Computed values

r²SCAN+rVV10 on rescaled rev-vdW-DF2 geometries run on Pd in place of one Ta atom 3.3 Å below the Si-terminated TaSi2(10-12) surface (remark: the same calculation in rev-vdW-DF2 missed its lab check on pure metals) finished: substitution energy (Pd taken from solid Pd, Ta returned to solid Ta) = 1.61 eV, segregation energy (from the like site 4.2 Å deep, negative if this site is favored) = -0.48 eV
BEEF-vdW on rescaled rev-vdW-DF2 geometries run on Ir in place of one Mo atom 4.6 Å below the Si-terminated hexagonal MoSi2(10-11) surface (remark: the same calculation in rev-vdW-DF2 missed its lab check on pure metals) finished: substitution energy (Ir taken from solid Ir, Mo returned to solid Mo) = 0.63 eV
r²SCAN+rVV10 on rescaled rev-vdW-DF2 geometries run on C49-TiSi2(021), Si-terminated, with one top-plane Si replaced by Sn, lattice parameters a < c < b (remark: the same calculation in rev-vdW-DF2 missed its lab check on pure metals; the real surface would probably be partly covered by its own adatoms) finished: substitution energy (Sn taken from solid α-Sn, Si returned to solid Si) = -0.26 eV, segregation energy (from the like site 5.4 Å deep, negative if this site is favored) = -1.84 eV